Calculated properties

## MgCu7S6Se2 (P3m1)
PBEsol results
density of states N(E) averaged over approximately E_F ± 0.4 eV: 0.712 states/eV per atom

## zirconium diphosphide (Pnma), -1.5% [010] uniaxial strain
r2SCAN results
remark: doubtful: the average over energy may be far from the value at the Fermi level itself, and can even change the other way
density of states N(E) averaged over approximately E_F ± 0.4 eV: 0.162 states/eV per atom